First-principles data

Within DFT (PBEsol), NiZn2Si in I4/mmm is found to have a C13 of 90.33 GPa, a C33 of 230.3 GPa, a C44 of 34.58 GPa, a ν_VRH of 0.372, a polycrystalline P-wave velocity of 5.130 km/s and a speed of sound (shear waves, polycrystal) of 2.313 km/s.

Mg₂SO in Cmmm ([010]–[100] shear strain: +1.8%) was studied in r2SCAN meta-GGA (remark: without LO-TO splitting), where its maximum zone-center phonon frequency (no LO-TO splitting) equals 549 cm^-1.

InGa₃Sb₂As₂ in Amm2 was studied in SevenNet-0 (machine-learned potential), where its formation energy per atom equals -0.20 eV/atom.

Within M08-HX, MnIn2S2Se2 in P1 is found to have a calculated E_g of 4.34 eV.

NiPd₃Si₈ in Pm-3m was studied in HSEsol, where its calculated E_g equals 0.00 eV.

Pd₅Ge in C2/m was studied in r2SCAN meta-GGA (remark: without LO-TO splitting), where its maximum zone-center phonon frequency (no LO-TO splitting) equals 239 cm^-1.

PbCdSn2Se4 in P2/m was studied in DFT (PBEsol), where its lowest Γ-point phonon frequency excluding acoustic modes (imaginary reported as negative) equals 34.13 cm^-1.

Within optB88-vdW, LuAgSSe in R-3m is found to have a conduction-band effective mass of 0.23 m0.

Within DFT (PBEsol), HCl in P6₃mc is found to have a crystallographic density D_x of 1.453 g/cm³, a mean nearest-neighbour distance of 1.303 Å, a lattice parameter a of 4.169 Å, a c of 5.536 Å and a mean distance d_avg of the 4 nearest atoms from the H site of 2.439 Å. When HCl (cubic, Fm-3m) is measured, the density is 1.48 g/cm³ (98.36 K).

Within BEEF-vdW, AuAsS₂ in Pm (cell parameters taken from AuPS₂) (remark: without LO-TO splitting) is found to have a maximum zone-center phonon frequency (no LO-TO splitting) of 422 cm^-1.

LaIr in R-3m was studied in SCAN (remark: doubtful), where its average Fermi velocity equals 2.585 10⁵ m/s.

Within r²SCAN-L, Au₂In₂BiSb in R3m is found to have an electronic density of states near the Fermi level (within about 0.2 eV) of 0.382 states/eV per atom.

BiSbSe₃ in P2/m was studied in rVV10, where its atomic volume equals 29.1 A^3/atom.

Within r2SCAN meta-GGA, Zr₂As in I4/mmm (external pressure of 4 GPa) is found to have an electronic density of states near the Fermi level (within about 0.2 eV) of 0.547 states/eV per atom.

YGaO₃ in R32 was studied in DFT (PBEsol), where its ε(0) equals 19.0.

Within r²SCAN+D3(BJ), AuAlSe₂ in I-42d is found to have an atomic volume of 23.8 A^3/atom.

CrVO4-type InPO₄ in Cmcm was studied in PBE0, where its calculated direct band gap equals 5.505 eV.

Within HSE06 hybrid DFT, MgCd₂ZnS₄ in Pm is found to have a calculated E_g of 2.83 eV.

Within HSE06 hybrid DFT, Sc₃In₂Al in P4/mmm (remark: without LO-TO splitting) is found to have a maximum zone-center phonon frequency (no LO-TO splitting) of 282 cm^-1.

Within MVS, AuGaS2 in I-42d is found to have a calculated direct band gap of 1.117 eV.

Ag₂HgO₄ in I4₁/a was studied in r2SCAN meta-GGA (remark: without LO-TO splitting), where its maximum zone-center phonon frequency (no LO-TO splitting) equals 606 cm^-1.

Zr₂GaN in P6₃/mmc was studied in SCAN+rVV10, where its electronic density of states near the Fermi level (within about 0.2 eV) equals 0.316 states/eV per atom.

BaRh₂Ga in R-3m was studied in HSE06 hybrid DFT (remark: without LO-TO splitting), where its maximum zone-center phonon frequency (no LO-TO splitting) equals 222 cm^-1.

InGaSb₂ in P-4m2 ([110]–[001] shear strain: +5.4%) was studied in DFT (PBEsol), where its lowest Γ-point phonon frequency excluding acoustic modes (imaginary reported as negative) equals 33.91 cm^-1.

ZrPdSn in P6₃/mmc was studied in r²SCAN+rVV10, where its formation energy per atom equals -0.74 eV/atom.

CdZn₄Se₅ in I-4m2 (cell parameters taken from MgZn₄Se₅) was studied in r2SCAN meta-GGA, where its lowest Γ-point phonon frequency excluding acoustic modes (imaginary reported as negative) equals 40.11 cm^-1.

SrCaLi₂HfSe₅ in Cm was studied in DFT (PBEsol), where its polycrystalline P-wave velocity equals 3.918 km/s, its speed of sound (shear waves, polycrystal) equals 2.168 km/s and its θ_D from the mean sound velocity equals 253.8 K.

Within SevenNet-0 (machine-learned potential), CoIrPt₈ in P4/m is found to have a Voigt–Reuss–Hill shear modulus of 47.06 GPa, a Young's modulus (Voigt–Reuss–Hill average) of 132.2 GPa, a largest normal-mode wavenumber at the simulation cell's Brillouin-zone center of 144.4 cm^-1, an excess enthalpy over a mechanical mixture of I4/m CoPt₄ and I4/m IrPt₄ of 8.231 meV per atom, a ν_VRH of 0.404 and a polycrystalline P-wave velocity of 3.852 km/s.

SrGa2O4 in P21/m was studied in r2SCAN meta-GGA (remark: doubtful), where its hole conductivity effective mass (directional harmonic mean) equals 1.584 m0.

Within rSCAN, NbGe in P63/mmc (on the lattice of HfGe) is found to have an electronic density of states near the Fermi level (within about 0.2 eV) of 0.996 states/eV per atom and an average Fermi velocity of 4.186 10⁵ m/s.

Within DFT (PBEsol), SrLa2ZrO6 in R-3 is found to have a conduction-band effective mass of 0.55 m0.

SrPdH₆ in R-3m (cell parameters taken from SrNiH₆) was studied in TASK, where its calculated direct band gap equals 3.174 eV.